Computed values

- orthorhombic ordered Hf0.5Ti0.5O2 in Pmn2_1, no. 31: PBE crystal density 6.882 g/cm³, average nearest-neighbor distance ⟨d_NN⟩ 2.003 angstrom, a-axis length 3.118 angstrom, lattice constant b 9.486 angstrom, lattice constant c 4.737 angstrom, average distance from Hf to its 6 nearest neighbors 2.080 angstrom [experiment: Hf0.5Ti0.5O2 (Pbcn): density 7.21 g/cm³]
- orthorhombic Ga4In4Se6TeS in Amm2, no. 38: PBEsol crystal density 5.743 g/cm³, average nearest-neighbor distance ⟨d_NN⟩ 2.593 angstrom, a-axis length 6.296 angstrom, lattice constant b 11.22 angstrom, lattice constant c 11.23 angstrom, average distance from Te to its 2 nearest neighbors 2.628 angstrom
- triclinic SnZnCu2STeSe2 in P1, no. 1: PBEsol crystal density 5.664 g/cm³, average nearest-neighbor distance ⟨d_NN⟩ 2.365 angstrom, a-axis length 5.691 angstrom, lattice constant b 5.698 angstrom, lattice constant c 6.943 angstrom, average distance from Se to its 4 nearest neighbors 2.470 angstrom
- tetragonal ZnInCdPt in P4mm, no. 99: PBEsol crystal density 11.47 g/cm³, average nearest-neighbor distance ⟨d_NN⟩ 2.783 angstrom, average distance from Cd to its 10 nearest neighbors 2.857 angstrom, average distance from In to its 10 nearest neighbors 2.865 angstrom
- luzonite Al0.25Ga0.75As: PBE crystal density 4.702 g/cm³, average nearest-neighbor distance ⟨d_NN⟩ 2.483 angstrom, a-axis length 5.741 angstrom, average distance from Al to its 4 nearest neighbors 2.479 angstrom, average distance from Ga to its 4 nearest neighbors 2.488 angstrom
- Cs2PdPt2Se4 in Fmmm: r2SCAN crystal density 6.659 g/cm³, average nearest-neighbor distance ⟨d_NN⟩ 2.752 angstrom, a-axis length 6.733 angstrom, lattice constant b 11.17 angstrom, lattice constant c 14.30 angstrom, average distance from Pd to its 4 nearest neighbors 2.483 angstrom
- monoclinic In6As2SbP3 in Cm, no. 8: PBE crystal density 5.949 g/cm³, average nearest-neighbor distance ⟨d_NN⟩ 2.675 angstrom, a-axis length 5.746 angstrom, lattice constant b 5.745 angstrom, lattice constant c 17.82 angstrom, angle β between the conventional lattice vectors a and c 90.06 °
- orthorhombic WMoTi2Si8 in C222, no. 21: PBE crystal density 5.969 g/cm³, average nearest-neighbor distance ⟨d_NN⟩ 2.519 angstrom, a-axis length 8.295 angstrom, lattice constant b 8.579 angstrom, lattice constant c 4.693 angstrom, average distance from W to its 10 nearest neighbors 2.675 angstrom
- Cu4ZrPd3 in Im-3m: PBEsol crystal density 10.01 g/cm³, average nearest-neighbor distance ⟨d_NN⟩ 2.616 angstrom, a-axis length 6.041 angstrom, average distance from Zr to its 8 nearest neighbors 2.616 angstrom, average distance from Pd to its 8 nearest neighbors 2.616 angstrom
- tetragonal Cd2Cs2I5Br in I4/mmm, no. 139: r2SCAN crystal density 4.841 g/cm³, average nearest-neighbor distance ⟨d_NN⟩ 3.165 angstrom, a-axis length 8.461 angstrom, lattice constant c 11.55 angstrom, average distance from Br to its 2 nearest neighbors 2.798 angstrom, average distance from I to its 2 nearest neighbors 2.989 angstrom
- NiRh2S4 in Fd-3m: PBE crystal density 5.674 g/cm³, average nearest-neighbor distance ⟨d_NN⟩ 2.249 angstrom, a-axis length 9.724 angstrom, average distance from Ni to its 4 nearest neighbors 2.196 angstrom [experiment: a = 9.64 Å (spinel, impure sample)]
- ZrTi3S2O6 in C2/m: PBE crystal density 4.163 g/cm³, average nearest-neighbor distance ⟨d_NN⟩ 2.042 angstrom, a-axis length 7.725 angstrom, lattice constant b 6.588 angstrom, lattice constant c 6.191 angstrom, angle β between the conventional lattice vectors a and c 90.28 °
- orthorhombic MoWS2O2 in Cmmm, no. 65: r2SCAN crystal density 7.232 g/cm³, average nearest-neighbor distance ⟨d_NN⟩ 2.140 angstrom, a-axis length 6.844 angstrom, lattice constant b 8.372 angstrom, lattice constant c 3.013 angstrom, average distance from O to its 3 nearest neighbors 2.043 angstrom
- rhombohedral In2GaScO6 in R3, no. 146: LDA crystal density 6.468 g/cm³, average nearest-neighbor distance ⟨d_NN⟩ 2.010 angstrom, a-axis length 5.277 angstrom, lattice constant c 14.06 angstrom, average distance from In to its 6 nearest neighbors 2.171 angstrom
- monoclinic Ge3SnSi2N8 in C2, no. 5: PBEsol crystal density 5.308 g/cm³, average nearest-neighbor distance ⟨d_NN⟩ 1.782 angstrom, a-axis length 9.557 angstrom, lattice constant b 6.879 angstrom, lattice constant c 6.689 angstrom, angle β between the conventional lattice vectors a and c 134.1 °
- monoclinic In2Mg3SiO8 in Cm, no. 8: PBE crystal density 4.644 g/cm³, average nearest-neighbor distance ⟨d_NN⟩ 1.923 angstrom, a-axis length 16.97 angstrom, lattice constant b 3.314 angstrom, lattice constant c 5.866 angstrom, angle β between the conventional lattice vectors a and c 96.31 °
- trigonal TiTlCsF6 in P3m1, no. 156: PBEsol crystal density 5.116 g/cm³, average nearest-neighbor distance ⟨d_NN⟩ 2.107 angstrom, a-axis length 6.019 angstrom, average distance from Tl to its 12 nearest neighbors 3.114 angstrom
- rhombohedral Al2LuYO6 in R32, no. 155: PBE crystal density 6.734 g/cm³, average nearest-neighbor distance ⟨d_NN⟩ 1.964 angstrom, a-axis length 5.280 angstrom, lattice constant c 12.68 angstrom, average distance from Y to its 3 nearest neighbors 2.228 angstrom, average distance from Lu to its 3 nearest neighbors 2.183 angstrom
- monoclinic ordered Sc0.6Ga0.4N in C2/m, no. 12: PBE crystal density 5.246 g/cm³, average nearest-neighbor distance ⟨d_NN⟩ 2.174 angstrom, a-axis length 10.41 angstrom, lattice constant b 3.142 angstrom, lattice constant c 7.629 angstrom, angle β between the conventional lattice vectors a and c 119.1 °
- orthorhombic ordered Rb0.5Na0.5O3 in I222, no. 23: PBE crystal density 2.542 g/cm³, average nearest-neighbor distance ⟨d_NN⟩ 1.706 angstrom, a-axis length 7.152 angstrom, lattice constant b 8.517 angstrom, lattice constant c 8.771 angstrom, average distance from Na to its 8 nearest neighbors 2.700 angstrom
- triclinic Pt3PdSe4S4 in P-1, no. 2: PBEsol crystal density 7.445 g/cm³, average nearest-neighbor distance ⟨d_NN⟩ 2.303 angstrom, a-axis length 5.515 angstrom, lattice constant b 5.656 angstrom, lattice constant c 8.130 angstrom, average distance from Pd to its 4 nearest neighbors 2.415 angstrom
- cubic BiFe4Ta4Sb3 in P-43m, no. 215: r2SCAN crystal density 12.01 g/cm³, average nearest-neighbor distance ⟨d_NN⟩ 2.566 angstrom, a-axis length 5.947 angstrom, average distance from Sb to its 4 nearest neighbors 2.566 angstrom, average distance from Bi to its 4 nearest neighbors 2.603 angstrom
- Sb2Ga2YN5 in I-4m2: PBEsol crystal density 5.949 g/cm³, average nearest-neighbor distance ⟨d_NN⟩ 2.103 angstrom, a-axis length 3.489 angstrom, lattice constant c 24.86 angstrom, average distance from Sb to its 4 nearest neighbors 2.236 angstrom
- tetragonal ordered Si0.5Ge0.5O2 in I4_1md, no. 109: LDA crystal density 5.394 g/cm³, average nearest-neighbor distance ⟨d_NN⟩ 1.782 angstrom, a-axis length 6.044 angstrom, lattice constant c 5.552 angstrom, average distance from Si to its 6 nearest neighbors 1.793 angstrom, average distance from Ge to its 6 nearest neighbors 1.864 angstrom